V4CdO10 in Amm2, orthorhombic, +0.75% uniaxial strain along [001] by hybrid DFT (HSE06) → total magnetic moment per atom 0.13 μ_B/atom
Sc2Hf2Pd9Pt3 in C2/m, monoclinic by DFT (PBEsol) → formation enthalpy -0.97 eV atom⁻¹
HgInSb in C2/m, monoclinic, on the lattice of HgBiSb by optB88-vdW → computed electronic band gap 0.00 eV
LaAuO2 in Pnnm, orthorhombic by MACE-MPA-0 (machine-learned potential) → formation enthalpy -2.17 eV atom⁻¹